1. GaZn3Sc4 (space group No. 166): DFT (r2SCAN) electrons per atom (filled shells, Sc 3d) 2.1, band centre from the Fermi level (filled shells, Sc 3d) -1.65 eV, electrons per atom (filled shells, Zn 3d) 9.9, band centre from the Fermi level (filled shells, Zn 3d) -7.31 eV, electrons per atom (filled shells, Ga 4s) 1.3, band centre from the Fermi level (filled shells, Ga 4s) -6.60 eV
2. SnRh4ZrMg2 (space group No. 123): DFT (r2SCAN) electrons per atom (filled shells, Zr 4d) 2.9, band centre from the Fermi level (filled shells, Zr 4d) -3.29 eV, electrons per atom (filled shells, Rh 4d) 8.6, band centre from the Fermi level (filled shells, Rh 4d) -2.90 eV, electrons per atom (filled shells, Sn 5s) 1.3, band centre from the Fermi level (filled shells, Sn 5s) -8.89 eV
3. Mn2AgTl3Cl8 (space group No. 164): r2SCAN+U+rVV10 electrons per atom (filled shells, Tl 6s) 2.0, band centre from the valence band top (filled shells, Tl 6s) -3.98 eV, electrons per atom (filled shells, Tl 6p) 0.7, electrons per atom (filled shells, Ag 4d) 9.9, band centre from the valence band top (filled shells, Ag 4d) -1.96 eV, electrons per atom (filled shells, Mn 3d) 5.2
4. Al2PtRh (space group No. 123): DFT (r2SCAN) electrons per atom (filled shells, Pt 5d) 9.1, band centre from the Fermi level (filled shells, Pt 5d) -4.59 eV, electrons per atom (filled shells, Rh 4d) 8.5, band centre from the Fermi level (filled shells, Rh 4d) -3.45 eV, electrons per atom (filled shells, Al 3p) 2.1, band centre from the Fermi level (filled shells, Al 3p) -5.12 eV
5. In2CoTeO8 (space group No. 65): r2SCAN+U electrons per atom (filled shells, Co 3d) 6.8, band centre from the Fermi level (filled shells, Co 3d) -4.61 eV, electrons per atom (filled shells, In 5s) 0.5, band centre from the Fermi level (filled shells, In 5s) -5.34 eV, electrons per atom (filled shells, In 5p) 0.7, band centre from the Fermi level (filled shells, In 5p) -3.74 eV
6. LiVTeO6 (space group P-31c): DFT (r2SCAN) electrons per atom (filled shells, O 2p) 4.9, band centre from the valence band top (filled shells, O 2p) -2.17 eV
7. C10H12N2O4Zn (space group P2/c): r2SCAN+rVV10 electrons per atom (filled shells, C 2p) 2.7, band centre from the valence band top (filled shells, C 2p) -4.43 eV, electrons per atom (filled shells, O 2p) 4.8, band centre from the valence band top (filled shells, O 2p) -2.64 eV
8. TiMn3Ca4O10 (space group No. 1): r2SCAN+U electrons per atom (filled shells, Mn 3d) 5.0, band centre from the Fermi level (filled shells, Mn 3d) -4.33 eV, electrons per atom (filled shells, Ti 3d) 2.1, band centre from the Fermi level (filled shells, Ti 3d) -5.30 eV, electrons per atom (filled shells, O 2p) 5.2, band centre from the Fermi level (filled shells, O 2p) -4.27 eV
9. CuCrTe4 (space group P2/m): r2SCAN+rVV10 electrons per atom (filled shells, Te 5p) 4.3, band centre from the Fermi level (filled shells, Te 5p) -3.30 eV
10. C24H12Cl4O8S8 (space group No. 12): r2SCAN+rVV10 electrons per atom (filled shells, S 3p) 3.7, band centre from the valence band top (filled shells, S 3p) -5.09 eV, electrons per atom (filled shells, Cl 3p) 5.1, band centre from the valence band top (filled shells, Cl 3p) -4.13 eV
11. Cu2Ba3Sb4 (space group No. 12): r2SCAN+rVV10 electrons per atom (filled shells, Sb 5p) 4.3, band centre from the Fermi level (filled shells, Sb 5p) -2.63 eV
12. NbCs2Cl5F (space group No. 107): r2SCAN+rVV10 electrons per atom (filled shells, F 2p) 5.5, band centre from the valence band top (filled shells, F 2p) -6.32 eV
13. SrRh2Ga9 (space group P6/mmm): DFT (r2SCAN) electrons per atom (filled shells, Rh 4d) 8.3, band centre from the Fermi level (filled shells, Rh 4d) -3.78 eV, electrons per atom (filled shells, Ga 4s) 1.1, band centre from the Fermi level (filled shells, Ga 4s) -6.75 eV, electrons per atom (filled shells, Ga 4p) 2.1, band centre from the Fermi level (filled shells, Ga 4p) -3.93 eV
14. NiV3O8 (space group C2): r2SCAN+U electrons per atom (filled shells, Ni 3d) 8.1, band centre from the valence band top (filled shells, Ni 3d) -4.37 eV, electrons per atom (filled shells, V 3d) 2.9, band centre from the valence band top (filled shells, V 3d) -4.98 eV, electrons per atom (filled shells, O 2p) 4.8, band centre from the valence band top (filled shells, O 2p) -4.32 eV
15. WTiMgBa3O9 (space group No. 186): DFT (r2SCAN) electrons per atom (filled shells, O 2p) 5.1, band centre from the valence band top (filled shells, O 2p) -2.01 eV
16. Hf3ScMg2N6 (space group No. 12): DFT (r2SCAN) electrons per atom (filled shells, Sc 3d) 1.5, band centre from the Fermi level (filled shells, Sc 3d) -4.26 eV, electrons per atom (filled shells, Hf 5d) 2.1, band centre from the Fermi level (filled shells, Hf 5d) -5.16 eV, electrons per atom (filled shells, N 2p) 4.4, band centre from the Fermi level (filled shells, N 2p) -4.67 eV
17. Pt7InBi2P2 (space group I4/mmm): DFT (r2SCAN) electrons per atom (filled shells, Bi 6s) 1.9, band centre from the Fermi level (filled shells, Bi 6s) -10.98 eV, electrons per atom (filled shells, Bi 6p) 3.0, band centre from the Fermi level (filled shells, Bi 6p) -3.44 eV, electrons per atom (filled shells, P 3p) 3.4, band centre from the Fermi level (filled shells, P 3p) -4.95 eV
18. La4Au5Ge2 (space group P2/m): DFT (r2SCAN) electrons per atom (filled shells, La 5d) 2.1, band centre from the Fermi level (filled shells, La 5d) -2.62 eV, electrons per atom (filled shells, La 4f) 0.2, band centre from the Fermi level (filled shells, La 4f) -2.12 eV, electrons per atom (filled shells, Au 5d) 9.6, band centre from the Fermi level (filled shells, Au 5d) -4.83 eV
19. silver tellurite (Ag2TeO3) (space group No. 14): DFT (r2SCAN) electrons per atom (filled shells, O 2p) 5.0, band centre from the valence band top (filled shells, O 2p) -3.43 eV
20. GaPdCa (space group No. 57): DFT (r2SCAN) electrons per atom (filled shells, Pd 4d) 9.4, band centre from the Fermi level (filled shells, Pd 4d) -3.44 eV, electrons per atom (filled shells, Ga 4s) 1.3, band centre from the Fermi level (filled shells, Ga 4s) -6.56 eV, electrons per atom (filled shells, Ga 4p) 2.6, band centre from the Fermi level (filled shells, Ga 4p) -2.76 eV
21. TaMoGaC (space group P-6m2): DFT (r2SCAN) electrons per atom (filled shells, Ga 4p) 2.2, band centre from the Fermi level (filled shells, Ga 4p) -3.57 eV, electrons per atom (filled shells, C 2p) 3.2, band centre from the Fermi level (filled shells, C 2p) -5.65 eV
22. RbCO (space group No. 139): DFT (r2SCAN) electrons per atom (filled shells, Rb 4p) 6.0, band centre from the valence band top (filled shells, Rb 4p) -11.16 eV, electrons per atom (filled shells, C 2p) 2.5, band centre from the valence band top (filled shells, C 2p) -3.82 eV, electrons per atom (filled shells, O 2p) 4.9, band centre from the valence band top (filled shells, O 2p) -4.69 eV
23. HgK2Cl2F2 (space group No. 55): DFT (r2SCAN) electrons per atom (filled shells, K 3p) 6.0, band centre from the valence band top (filled shells, K 3p) -11.19 eV, electrons per atom (filled shells, Hg 5d) 10, band centre from the valence band top (filled shells, Hg 5d) -4.78 eV, electrons per atom (filled shells, Cl 3p) 5.6, band centre from the valence band top (filled shells, Cl 3p) -1.68 eV
24. C18H16 (space group No. 15): r2SCAN+rVV10 electrons per atom (filled shells, C 2p) 3.1, band centre from the valence band top (filled shells, C 2p) -5.66 eV, electrons per atom (filled shells, H 1s) 0.7, band centre from the valence band top (filled shells, H 1s) -6.03 eV
25. InFe6La12 (space group No. 204): DFT (r2SCAN) electrons per atom (filled shells, In 5s) 1.2, band centre from the Fermi level (filled shells, In 5s) -5.30 eV, electrons per atom (filled shells, In 5p) 2.3, band centre from the Fermi level (filled shells, In 5p) -1.18 eV
26. K8NbPbAs5 (space group C2/c): r2SCAN+rVV10 electrons per atom (filled shells, As 4s) 1.7, band centre from the valence band top (filled shells, As 4s) -9.42 eV, electrons per atom (filled shells, As 4p) 4.3, band centre from the valence band top (filled shells, As 4p) -1.21 eV
27. zinc monoantimonide (ZnSb) (space group No. 2): r2SCAN+rVV10 electrons per atom (filled shells, Zn 3d) 10, band centre from the Fermi level (filled shells, Zn 3d) -7.70 eV, electrons per atom (filled shells, Sb 5s) 1.8, band centre from the Fermi level (filled shells, Sb 5s) -9.68 eV, electrons per atom (filled shells, Sb 5p) 4.0, band centre from the Fermi level (filled shells, Sb 5p) -3.05 eV
28. Ra2EuTeO6 (space group Fm-3m): DFT (r2SCAN) electrons per atom (filled shells, Te 5p) 1.3, band centre from the Fermi level (filled shells, Te 5p) -8.29 eV, electrons per atom (filled shells, O 2p) 4.9, band centre from the Fermi level (filled shells, O 2p) -5.31 eV
29. AuCuSb3 (space group No. 188): DFT (r2SCAN) electrons per atom (filled shells, Cu 3d) 9.7, band centre from the Fermi level (filled shells, Cu 3d) -3.62 eV, electrons per atom (filled shells, Au 5d) 9.6, band centre from the Fermi level (filled shells, Au 5d) -5.01 eV, electrons per atom (filled shells, Sb 5s) 1.9, band centre from the Fermi level (filled shells, Sb 5s) -9.13 eV
30. TiInSr2S5 (space group No. 36): DFT (r2SCAN) electrons per atom (filled shells, In 5s) 0.9, band centre from the valence band top (filled shells, In 5s) -7.94 eV, electrons per atom (filled shells, In 5p) 1.6, electrons per atom (filled shells, Ti 3d) 2.6, band centre from the valence band top (filled shells, Ti 3d) -2.32 eV, electrons per atom (filled shells, S 3p) 5.0
31. MoO8P2 (space group No. 14): DFT (r2SCAN) electrons per atom (filled shells, Mo 4d) 3.4, band centre from the valence band top (filled shells, Mo 4d) -4.75 eV, electrons per atom (filled shells, P 3p) 1.1, band centre from the valence band top (filled shells, P 3p) -5.41 eV, electrons per atom (filled shells, O 2p) 4.9, band centre from the valence band top (filled shells, O 2p) -3.04 eV
32. Zn5Pd6Fe (space group No. 12): DFT (r2SCAN) electrons per atom (filled shells, Fe 3d) 6.5, band centre from the Fermi level (filled shells, Fe 3d) -3.57 eV, electrons per atom (filled shells, Pd 4d) 9.5, band centre from the Fermi level (filled shells, Pd 4d) -3.41 eV, electrons per atom (filled shells, Zn 3d) 10, band centre from the Fermi level (filled shells, Zn 3d) -7.50 eV